Calculated properties

ordered Cd0.5Mg0.5S0.5Se0.5 (R3m), ε_biax = +1.5% in the (0001) plane; DD-r2SCANH; calculated energy gap 2.7 eV
ordered ZnGeP0.5As1.5 (C2); HSE06 hybrid DFT; calculated energy gap 1.4 eV
CsBa2TaO5 (Immm); HSE06 hybrid DFT; calculated energy gap 4.6 eV
rock-salt lead(II) selenide; HSE06 hybrid DFT; calculated energy gap 0.8 eV; vs experimental value: band gap 0.27 eV (approximate)
RbSnInBr4Cl2 (C2), ε_biax = -2.4% in the (001) plane; r2SCAN+D3(BJ); calculated energy gap 2.4 eV
Na2InSbIBr5 (P1); HSE06 hybrid DFT; calculated energy gap 2.3 eV
NaC2O2 (C2/m); DFT-LDA; calculated energy gap 2.2 eV
SrIrZn2 (R3m), ε_biax = -4.5% in the (0001) plane; HSE12s; calculated energy gap 0.0 eV
ThCdNAs (R-3m), +1.5% [11-20] uniaxial strain; r2SCAN meta-GGA; calculated energy gap 0.8 eV
Ni2AgCuIn2 (P3m1), ε_biax = -2% in the (11-20) plane; r2SCAN+rVV10; calculated energy gap 0.0 eV
monoclinic zinc molybdenum oxide, ε = +3% along [001], all other strain components zero; HSE06 hybrid DFT; calculated energy gap 3.8 eV; vs experimental value: unstrained ZnMoO4 (wolframite, P2/c): band gap 3.22 eV
aluminium monotelluride (R3m); DD-r2SCANH; calculated energy gap 1.7 eV
CdGa4Sb4Se (R3m); HSE06 hybrid DFT; calculated energy gap 0.7 eV
metallic rhodium (R-3m); GGA-PBEsol; calculated energy gap 0.0 eV; vs experimental value: Rh (Fm-3m): band gap 0 eV (a metal, no gap)
Na2NiZnO4 (P2/m), -2.4% [100] uniaxial strain; HISS (remark: doubtful); calculated energy gap 1.9 eV
YTiAl (P4/nmm), keeping the YHfAl lattice; HSE12s+SOC; calculated energy gap 0.0 eV